First-principles data

Task: estimate the LAK on r2SCAN geometries result for an O atom (bonded to 3 In and 1 Zn; 3.51 Å from the defect) at an O vacancy (charge 0; the missing O was bonded to 3 In; nearest metals In at 1.7 Å, In at 2.1 Å, In at 3.4 Å, In at 3.6 Å and In at 3.8 Å) in amorphous In-Zn oxide (In:Zn = 2:1) (remark: such values missed their lab check; a learned potential made the glass; it may ionize in a larger cell).
Answer: electric quadrupole coupling constant C_Q of the O-17 nucleus 1.54 MHz

Q: What does RPBE ΔSCF on r2SCAN+rVV10 geometries give for a C atom (in C5H5; bonded to H and 2 C, and to 2 W of the surface) of the adsorbed product of the step CoCp2 → Co(C5H5)* + C5H5* on clean (110) surface of tungsten (coverage 0.88 per nm²) (remark: its lab check passed, but had no case like this; the product may have lower forms)?
A: The C 1s binding energy (referenced to the Fermi level, calibrated to one measured line) is 284.30 eV.

Task: estimate the r2SCAN+rVV10 result for atomic Ir on a single ZrS2 sheet (1T polytype, isolated adatom).
Answer: shortest distance to an S atom at the transition state of the lowest-barrier hop 2.25 Å, height above the topmost atom of the clean surface at the saddle point of the lowest-barrier hop 0.00 Å, net Bader charge at the saddle point of the lowest-energy hopping path -0.16 e and adatom spin moment magnitude (Hirshfeld) at the lowest-barrier hopping saddle point 0.47 μB

Q: What does PBEsol ΔSCF on r2SCAN+rVV10 geometries give for a C atom (in C4H9O; bonded to 3 H and C; one of 3 alike) of reacted tBuOH (split into C4H9O (on Zr) and H (on O)) on bare monoclinic ZrO2(-111) (coverage 0.75 per nm²) (remark: not checked against measurements; other products may be lower)?
A: The core-level C 1s binding-energy shift (relative to C bonded to 3 H and C in gaseous tBuOH) is -0.84 eV.

Q: What does r2SCAN+rVV10//rev-vdW-DF2 give for SiI2CH3 adsorbed on the TiSi2 (131) facet terminated by silicon and titanium (C54 structure, a axis shortest, c axis longest) (remark: the same calculation in rev-vdW-DF2 missed its lab check; some starts fell apart, so it may be short-lived)?
A: The formation energy referenced to gas-phase CH4, SiH4, HI and H2 is -3.77 eV.

Q: What does GGA-PBEsol give for the band of the symmetric Mo-O stretch of O bonded to Mo (one mode per cell) at the reacting site after the step O-H* + MoO2Cl2 → O-MoO2Cl* + HCl on OH-modified Si(111) with one Si–OH bond at every surface Si atom (1.2 nm² cell) (remark: an idealized termination; the product may have lower forms)?
A: The mean bond length ⟨r⟩ of the stretching bonds is 1.705 Å.

Q: What does GGA-PBEsol give for the band of the O-H stretch of weakly hydrogen-bonded OH bonded to Si (the higher in wavenumber of 2 such; 2 modes per cell) at the reacting site before the step Ru(chd)(CO)3 → Ru(chd)(CO)2* + CO (chd = 1,3-cyclohexadiene) on α-cristobalite SiO2(101) with a single-silanol density of 4.9 nm⁻² (1.6 nm² cell) (remark: not checked against measurements)?
A: The per-cell infrared absorption intensity for light polarized normal to the surface is 3.6 km/mol.

Task: estimate the HISS result for a near-interface Ga dangling bond (3 × N back bonds) with NH2 added, SiO2 on polar GaN faces (0.7 Å into the GaN from interface 1, the Ga face, (0001), of GaN against SiO2) (remark: one site in one model; a lower structure may be missing; the passivant also bonds to other atoms; its depth differs with its charge; the same calculation in HSE06 missed its lab check).
Answer: thermodynamic charge transition level ε(+2/0) referenced to the GaN valence band maximum 1.09 eV

Task: estimate the LAK with a full core hole on r2SCAN geometries result for an O atom (neighbours Zn at 1.98 Å (which has 5 O), In at 2.06 Å (5 O), In at 2.11 Å (5 O)) in non-crystalline In–Ga–Zn oxide with [In]:[Ga]:[Zn] = 4:1:1 (defect-free, quenched sample 7, rearranged to a lower form, 1 eV broadening, energy scale calibrated to ZnO's measured peak) (remark: not checked against measurements; a learned potential made the glass).
Answer: cross section at the 1st of 3 maxima in the O K-edge NEXAFS spectrum 0.97 Mb, cross section at the 2nd of 3 maxima in the O K-edge NEXAFS 0.62 Mb and photoabsorption cross-section σ at the 3rd of 3 O K-edge peaks 0.45 Mb

Q: What does r²SCAN give for V_Ga near the interface of Al2SiO5 with the (0001) face of GaN (1.5 Å into the GaN from interface 2, the N face, (000-1), of GaN against Al2SiO5, at a site bonded to 4 N) (remark: one site in one model; the defect moves or rebonds away from this site; includes a wider rearrangement of the stack; not converged with the cell's size; the same calculation in HSE06 missed its lab check)?
A: The thermodynamic charge transition level ε(+3/+2) referenced to the GaN valence band maximum is 0.74 eV.

Task: estimate the r²SCAN result for an In atom (bonded to 6 O; 3.88 Å from the defect) at an O vacancy with one H 2.3 Å away (charge -1; as H on metal; the missing O was bonded to 2 In and 2 Ga; the metals nearest to the vacant site are In at 1.8 Å, Ga at 2.2 Å, In at 2.4 Å, Ga at 2.4 Å and In at 2.8 Å) in non-crystalline In–Ga–Zn oxide with [In]:[Ga]:[Zn] = 3:2:1 (remark: such values missed their lab check, which had only other elements; a learned potential made the glass; metals trap two of the electrons, and in HSE06 such forms are almost never as stable as charge +1).
Answer: ¹¹⁵In NMR quadrupolar coupling parameter C_Q 248 MHz and quadrupolar asymmetry 0.62

Task: estimate the LAK on r2SCAN geometries result for an O atom (bonded to 1 In and 3 Zn; 3.62 Å from the defect) at an O vacancy holding one H (charge -1; as H on metal; the missing O was bonded to 4 Zn; nearest metals Zn at 1.6 Å, Zn at 1.6 Å, Zn at 1.8 Å, Zn at 2.1 Å and Zn at 3.3 Å) in amorphous In-Zn oxide (In:Zn = 1:2) (remark: such values missed their lab check; a learned potential made the glass; it may ionize in a larger cell; metals trap two of the electrons, and in HSE06 such forms are almost never as stable as charge +1).
Answer: electric quadrupole coupling constant C_Q of the O-17 nucleus 2.74 MHz

Q: What does harmonic transition-state theory on optB88-vdW//rev-vdW-DF2 give for the elementary step BH3(ad) → BH2(ad) + H(ad) on acac-modified Ir(111) (ligand density 3.1 nm⁻²) (1.61 nm² cell, acac: acetylacetonate) (remark: the same calculation in rev-vdW-DF2 missed its lab check on clean surfaces' barriers; an adsorbed state may be short-lived; the layer has a lower arrangement that the search missed; the search may have missed a lower arrangement of the layer; no saddle was found on the path; further bonds break past the saddle)?
A: The log10 k_f(200 °C) in s⁻¹ is 11.0, the log10 k_f(300 °C) in s⁻¹ is 11.6 and the log10 k_f(400 °C) in s⁻¹ is 11.9.

Task: estimate the HSE result for B on the Ga site complexed with Fe on the Ga site in alpha-gallium nitride (charge +1, spin 3, about C1 symmetry) (remark: a state with opposed spins is lower; not HSE06's ground state).
Answer: integrated spin density summed over all B sites 0.01 electrons, integrated spin density summed over all Fe sites 4.15 electrons, integrated spin density summed over all Ga sites 0.08 electrons and integrated spin density summed over all N sites 1.76 electrons

Q: What does r2SCAN molecular dynamics give for one impact of a neutral 15 eV Ar atom on reconstructed variant of F-bearing amorphous Al2O3 (incident along the normal, aimed at a point 0.1 Å from the middle of the widest gap between the top atoms, on a line that passes 0.39 Å from Al 1.4 Å below the top and 1.55 Å from O 0.9 Å below the top, slab at 0 K, depths below the host's highest atom, negative above it) (remark: one trajectory, not a mean; a learned potential made the glass)?
A: The projectile kinetic energy E_k at time 1.3 fs is 15.03 eV, the projectile kinetic energy E_k at time 8.9 fs is 15.01 eV, the projectile kinetic energy E_k at time 16.6 fs is 14.59 eV, the projectile kinetic energy E_k at time 24.5 fs is 11.69 eV, the projectile kinetic energy E_k at time 32.4 fs is 2.79 eV and the projectile kinetic energy E_k at time 44.8 fs is 0.60 eV.

Q: What does r2SCAN-D4/SMD//B3LYP-D4 give for the cleavage of the Si–Ge bond by aqueous HF2⁻ in the SiH2(OH)-Ge(SiH3)3 cluster model of SiGe (3 further explicit waters, etchant at 1 mol/L, associative path) (remark: this method missed its lab check; no saddle was found, so a constrained structure stands in for it)?
A: The G_rel of the 1st TS (forming Si–F bond, 25 °C, zero at separated reactants) is 41.0 kJ/mol.

Task: estimate the HSE06 on r2SCAN geometries result for an O atom (bonded to 2 In and 1 Ga; 2.87 Å from the defect) at an O vacancy (charge +2; the missing O was bonded to 2 In and 1 Ga; nearest metals In at 2.3 Å, In at 2.4 Å, Ga at 3.3 Å, In at 3.4 Å and In at 3.6 Å) in amorphous InGaO_x (In/Ga = 1/1) (remark: such values missed their lab check; a learned potential made the glass).
Answer: electric quadrupole coupling constant C_Q of the O-17 nucleus 6.76 MHz

Task: estimate the r2SCAN ΔSCF on r2SCAN+rVV10 geometries result for a C atom (in C5H7O2; bonded to 3 H and C; one of 2 alike) of reacted acetylacetone (enol) (split into C5H7O2 (on Sn) and H (on O)) on clean rutile SnO2(110) surface (coverage 0.78 per nm²) (remark: its lab check passed, but had no case like this; other products may be lower).
Answer: C 1s binding energy (referenced to the vacuum level of the adsorbate-free surface, calibrated to one measured line) 290.84 eV

Task: estimate the HSE06 on r2SCAN geometries result for Sn-doped BAs (F-43m, 3.12% of B sites substituted, 1.1×10²¹ cm⁻³) (periodic array of neutral dopants, at the undoped r2SCAN lattice, no spin-orbit coupling) (remark: this method missed its lab check).
Answer: Fermi level position above the VBM 1.961 eV, conduction-electron optical mass m_opt 0.378 m0 and bare free-carrier plasmon energy 2.04 eV

Task: estimate the PBEsol on r2SCAN+rVV10 geometries result for an unsupported 4-cation-layer HfO2 (100) slab cleaved from the centrosymmetric orthorhombic Pbcn phase (indexed on a 4.9 × 5.7 × 5.2 Å cell, bare) (remark: not checked against measurements; it may have no barrier to the lower form; only metastable).
Answer: γ_surf (mean of both faces) 1.93 J/m2, energy above the bulk monoclinic (P21/c) polymorph 1027.0 meV per cation and absolute value of the vacuum-level discontinuity across the film 0.00 eV

Task: estimate the TASK on r2SCAN geometries result for MgZnO2 (Pmc21) with Ce on 6.25% of the Mg sites (1.3×10²¹ cm⁻³) (ordered alloy, periodic array of neutral dopants, at the undoped r2SCAN lattice, no spin-orbit coupling) (remark: not checked against measurements).
Answer: mean energy of the second-lowest majority-spin Ce f level in the conduction band (above the valence band edge) 4.75 eV, bottom of the second-lowest majority-spin Ce f level in the conduction band (above the valence band edge) 4.58 eV, top of the second-lowest majority-spin Ce f level in the conduction band (above the valence band edge) 4.78 eV, filling of the second-lowest majority-spin Ce f level in the conduction band 4.0 % and share on Ce of the second-lowest majority-spin Ce f level in the conduction band 69 %

Task: estimate the RPBE//rev-vdW-DF2 result for the reaction Si2Cl6* → 2 SiCl3* on Ni/Si-terminated NiSi(111) precovered with 5.2 Cl per nm² (1.16 nm² cell) (remark: the search may have missed a lower arrangement of the layer; only an estimate, as no saddle converged; the clean surface's value is doubtful).
Answer: ΔE_a,app (covered − clean), with gas-phase reference states 2.68 eV

Task: estimate the r2SCAN+rVV10 result for a free-standing (001) film of 6 cation layers cut from polar orthorhombic (Pca21) ZrO2 (polar axis c, 1×2 cell, with 2 × (OH⁻ added on the positive face and H⁺ added on the negative face), doped with 1 Al for Zr and 1 F for O per 53 Å² cell, dopants in the outermost cation layer at the polarization's negative face) (remark: not checked against measurements).
Answer: minimum separation d_min between aluminum and fluorine atoms 3.73 Å and bond-vector change averaged over bonds far from the dopants 0.01 Å

Q: What does r2SCAN+rVV10 on rescaled rev-vdW-DF2 geometries give for diffusion of subsurface B toward the Si-terminated ZrSi2(021) surface (axes c < a < b, 1.6 B atoms/nm², from its most stable site up to 2.58 Å deep to that on the surface) (remark: not checked against measurements; metastable, as a structure with a displaced host atom lies lower; the saddle leads to a state with a displaced host atom)?
A: The E_a (overall, without ZPE) is 0.48 eV.

Q: What does r²SCAN give for F on the O site complexed with Ga on the Ge site in rutile germanium dioxide (charge 0, atom: F with 2 Ge at 1.98 to 2.03 Å, 1 Ga at 2.07 Å and 1 O at 2.46 Å, part of the defect)?
A: The ground-state q_Bader(F) is -0.78 e.

Task: estimate the HSE result for O vacancy near the amorphous HfO2/amorphous Al2O3 interface (0.1 Å into the amorphous Al2O3 from interface 1, at a site bonded to 1 Al + 2 Hf) (remark: one site in one model).
Answer: integrated spin density in charge state 0 0.00 μB and closest Hf–Hf distance across the vacancy at charge 0 3.10 Å

Task: estimate the HSE06 ΔSCF on r2SCAN+rVV10 geometries result for a Ru atom (in a molecule with no bond to the surface; bonded to 10 C) of intact adsorbed Ru(EtCp)2 on a-Si3N4 with 4.3 NH2/nm² and 4.3 NH/nm² (coverage 0.86 per nm²) (remark: not checked against measurements; one small patch, and a learned potential made the glass; the surface is metastable, as it has a lower form; less sure for a transition metal in a compound).
Answer: core-level Ru 3d5/2 binding-energy shift (relative to Ru bonded to 10 C in gaseous Ru(EtCp)2) -0.87 eV

Task: estimate the LAK on r2SCAN geometries result for a Zn atom (bonded to 5 O; to 6 O without the defect; 2.72 Å from the defect) at an O vacancy (charge 0; the missing O was bonded to 2 In and 2 Zn; nearest metals In at 1.6 Å, In at 1.9 Å, Zn at 2.3 Å, Zn at 2.7 Å and Zn at 2.9 Å) in amorphous In-Ga-Zn oxide (In:Ga:Zn = 5:1:6) (remark: such values missed their lab check; a learned potential made the glass).
Answer: zinc-67 quadrupolar coupling C_Q -21.9 MHz

Q: What does HSE give for C on Si's site with added H near the interface of nitrided SiO2 on 4H-SiC(11-20) (0.9 Å into the 4H-SiC from interface 1) (remark: one site in one model; the passivant doesn't stay bonded at the defect)?
A: The integrated spin density in charge state +1 is 0.00 μB.

Task: estimate the HSE06 on r2SCAN geometries result for an O atom (bonded to 4 In; 2.71 Å from the defect) at an O vacancy holding one H (charge +1; as H on metal; the missing O was bonded to 4 In; nearest metals In at 2.3 Å, In at 2.4 Å, In at 2.5 Å, In at 2.5 Å and In at 3.0 Å) in amorphous In2O3 (remark: such values missed their lab check; a learned potential made the glass).
Answer: electric quadrupole coupling constant C_Q of the O-17 nucleus 4.35 MHz

Q: What does r²SCAN give for the Cu_Ni substitutional defect at the NiAl(110)/Ru(0001) coincidence-lattice interface (most stable site, one solute atom per 0.93 nm², matched at 8:15 surface cells, rotated by 30°, Ru strained by -0.2% and -2.2%) (remark: an idealized interface, with no sites tried inside the Ru)?
A: The shortest Cu-Al distance from the solute is 2.42 Å, the shortest Cu-Ni distance from the solute is 2.45 Å, the shortest Cu-Ru distance from the solute is 2.48 Å, the Bader partial charge of the Cu impurity atom is -0.84 e and the atomic volume of the Cu solute (Voronoi) is 12.9 Å^3.

Task: estimate the r2SCAN-D4/SMD//B3LYP-D4 result for HF2⁻-induced Si–Si cleavage of SiF3-SiH2OH in water (cluster model for Si) (3 further explicit waters, etchant at 1 mol/L, associative path) (remark: this method missed its lab check; the change with temperature is unreliable).
Answer: log10 of the reaction rate per bond in 1/s from the Eyring equation at 80 °C with 1 M etchant 3.5